formula & system & method & remark & result \\
\hline
β-phase Si₃N₄ (0001) surface functionalized with fluorine at 6.0 atoms/nm² and NH at 6.0 groups/nm² & etch step (*N)SiF3 + HF(g) + HF(g) → *NH + HF(g) + SiF4(g) (HF breaking the last Si-N back bond, with a second HF as the proton's relay; once the site has reacted with 2 HF), cell area 1.50 nm² & HSE06-D3(BJ)//r2SCAN+rVV10 & r2SCAN+rVV10 missed its lab check on barriers & activation energy from the adsorbed state 1.40 eV; transition-state energy relative to the separated reactants 0.61 eV; energy barrier for the back reaction from the adsorbed product complex 1.93 eV \\
silanol-terminated SiO₂(101) in the α-cristobalite structure, α_OH = 4.9 OH/nm² (single silanols only) & reaction O-Mn(C5H5)* + NH3 → O-Mn(NH2)* + CpH (co-reactant's ligand exchange; following O-H* + MnCp2 → O-Mn(C5H5)* + CpH; the grafted Mn is bonded to one O and one OH of the surface), 1.63 nm² supercell & HSE06-D3(BJ)//r2SCAN+rVV10 & r2SCAN+rVV10 missed its lab check on barriers; the reference surface isn't in its lowest form & activation energy from the adsorbed state 1.38 eV; transition-state energy relative to the separated reactants 0.39 eV; reverse barrier height with respect to the products in their adsorbed state 0.51 eV; ΔE‡_overall, largest rise from any state to a subsequent one, desorption step included 1.49 eV \\
H-terminated Si₀.₅Ge₀.₅(100)-(2×1) with one H per dimer atom & etch step (*Ge)(*Si)(*SiH)GeH + H2O(g) → (*Ge)(*Si)GeH(OH) + *SiH2 (H2O breaking the Ge-Si dimer bond), Ge bound before reaction to one H (1.54 Å), two Si (2.40 and 2.46 Å) and another Ge (2.44 Å), of which the 2.46 Å bond breaks, 1.22 nm² in-plane cell & HSE06-D3(BJ)//r2SCAN+rVV10 with a ωB97M-V cluster correction & r2SCAN+rVV10 missed its lab check on barriers; one random arrangement of the alloy & activation energy from the adsorbed state 1.63 eV; transition-state energy relative to the separated reactants 1.41 eV; E_a,rev 1.50 eV; effective barrier (largest energy rise from an earlier to a later state along the pathway) 1.63 eV \\
Si(100)-(2×1), with one Br on each dimer atom & etch step (*Si)2SiBr2 + H2O(g) → (*Si)SiBr2(OH) + *SiH (H2O breaking the Si-Si back bond; once the site has reacted with 1 Br2), 1.18 nm² cell & rev-vdW-DF2//r2SCAN+rVV10 & r2SCAN+rVV10 missed its lab check on barriers; includes the strain of a crowded layer; one ligand starts as a bridge to another atom; other bonds change too & activation energy from the adsorbed state 0.54 eV; transition-state energy relative to the separated reactants 0.34 eV; E_a,rev 1.59 eV; effective barrier (largest energy rise from an earlier to a later state along the pathway) 0.54 eV \\
hydroxylated m-HfO₂(1̄11) (2.3 terminal OH nm⁻², 2.3 bridging OH nm⁻²) & reaction O-H* + SiI4 → O-SiI3* + HI (first ligand exchange), cell area 1.31 nm² & rev-vdW-DF2//r2SCAN+rVV10 & r2SCAN+rVV10 missed its lab check on barriers; a higher saddle may lie on the way; the reference surface relaxed to a lower form; the saddle may be that of another motion; the surface rearranged as it relaxed & barrier height above an intermediate 0.60 eV; transition-state energy relative to the separated reactants -1.01 eV; E_a,rev from an intermediate 1.05 eV; effective activation barrier E_eff (maximum height of any state above any preceding state, desorption included) 1.01 eV \\
LiF(100) & ligand transfer F* + SnCl2 → Cl* + SnFCl, which hands Cl to a top Li atom (originally bonded to 5 F), 1.18 nm² supercell & r2SCAN+rVV10 & this method missed its lab check on barriers; no saddle was found; the product has a lower form & activation energy from the adsorbed state 3.28 eV \\
H-terminated Ge(111) (one H per surface Ge atom) & etch step (*Ge)GeCl3 + HCl(g) → *GeH + GeCl4(g) (HCl breaking the last Ge-Ge back bond), cell area 1.25 nm² & r2SCAN+rVV10 & this method missed its lab check on barriers & activation energy from the adsorbed state 2.22 eV; transition-state energy relative to the separated reactants 1.98 eV; energy barrier for the back reaction from the adsorbed product complex 1.78 eV; ΔE_overall (maximum of later-state minus earlier-state energy, incl. desorption) 2.22 eV \\
pristine Cu(100) surface & reaction H2O → OH* + H* (dissociative adsorption), 1.01 nm² supercell & RPBE//r2SCAN+rVV10 & r2SCAN+rVV10 missed its lab check on barriers & activation energy from the adsorbed state 1.11 eV; transition-state energy relative to the separated reactants 1.11 eV; E_a,rev 0.88 eV \\
InN (0001) face covered with adsorbed hydrogen & reaction Ga(C2H5)3(g) + H* → Ga(C2H5)2* + C2H6(g) (exchange with a surface group; the molecule's C atom bonds to the surface group's H atom, and the rest of the molecule stays on the surface) at a surface In atom, 75% H coverage of the top-layer atoms, lateral cell area 1.30 nm² & HSE06-D3(BJ)//r2SCAN+rVV10 & not checked against measurements & activation energy from the adsorbed state 1.22 eV; transition-state energy relative to the separated reactants -0.23 eV; reverse barrier height with respect to the products in their adsorbed state 1.99 eV; ΔE‡_overall, largest rise from any state to a subsequent one, desorption step included 1.22 eV \\